Simulation summary

DFT (PBEsol) run on SiGe3C4 (P-43m), -1% axial strain in the [001] direction finished: effective mass of electrons = 0.39 mₑ
PET-OMat-S (machine-learned potential) run on Na3AsSe4 (P-421c), +2.25% biaxial strain in the (001) plane finished: atomic volume = 26.6 Å³ per atom
PET-MAD-S 1.6 (machine-learned potential) run on WV3C4 (P-3m1) finished: lowest optical phonon frequency at Γ (imaginary shown as negative) = 117.5 cm^-1
DFT-LDA run on Ag2SiTeO6 (R3) finished: effective mass of electrons = 0.28 mₑ
r2SCAN meta-GGA run on Cd6SeSTe4 (P3), -1.2% axial strain in the [1-100] direction finished: calculated E_gap = 0.81 eV
rev-vdW-DF2 run on InGaS3 (C2/m), +0.5% (001) biaxial strain finished: effective mass of electrons = 0.11 mₑ
SevenNet-l3i5 (machine-learned potential) run on NaLiTiCoO4 (Cm), [001]–[010] shear strain: +3% finished: strain energy per atom = 1.168 meV/atom, τ_shear = 1.319 GPa
DFT (PBEsol) run on NbSiC2 (P3m1), +0.75% axial strain in the [1-100] direction finished: cell length a = 3.204 Å, unit-cell parameter c = 16.47 Å, crystal density = 4.955 g cm⁻³, mean nearest-neighbor separation = 1.957 Å, smallest first-neighbour distance of niobium = 2.038 Å, longest Nb bond length in the first coordination shell = 2.159 Å
DFT (PBE) run on SrFe2Al9 (P6/mmm) finished: E_f = -0.31 eV per atom
WC run on cubic perovskite LaAlO3, -1.5% axial strain in the [110] direction finished: effective mass of electrons = 0.54 mₑ
r2SCAN meta-GGA run on LuRu2Si2 (I4/mmm) finished: D(E) averaged from about 0.2 eV below to about 0.2 eV above EF = 0.460 states/eV per atom
DFT-LDA run on rutile NbO2 finished: D(E) averaged from about 0.2 eV below to about 0.2 eV above EF = 0.494 states/eV per atom